## ordered TaTe$_{1.75}$S$_{0.25}$ in Pm, +4.5% (001) biaxial strain
optB88-vdW results
calculated bandgap energy: 0.00 eV

## Na3Ba3As2Bi in P-62m, at 3 GPa
r2SCAN results
calculated bandgap energy: 1.12 eV